Computed values

Task: estimate the r2SCAN result for HfWMn4 (space group F-43m).
Answer: ΔHf 0.0 eV/atom